Simulation summary

At the HSE06-D3(BJ)//r²SCAN+rVV10 with a ωB97M-V cluster correction level, the etch step (*O)SiF3 + H2O(g) → *OH + SiF3(OH)(g) (H2O breaking the last Si-O back bond; once the site has reacted with 3 HF) on bare α-quartz SiO$_2$(0001) closed by siloxane bridges (simulation cell of 1.44 nm²) (remark: not checked against measurements) shows an adsorption energy before reaction (negative if bound) of -0.57 eV, a reaction energy (from the separated reactants to the separated products) of 0.19 eV, a reaction energy (from the separated reactants to the adsorbed products, before desorption) of -0.45 eV and a desorption energy of the gaseous product of 0.65 eV.

According to rev-vdW-DF2//r²SCAN+rVV10, the reaction Si2Cl6(g) → Si2Cl5* + Cl* (dissociative adsorption) at the two atoms of one dimer (bare Ge and bare Ge) on otherwise H-covered Ge(001)-2×1 (2.56 nm² cell) (remark: not checked against measurements) has an adsorption energy before reaction (negative if bound) of -0.48 eV and a reaction energy (from the separated reactants to the product) of -1.59 eV.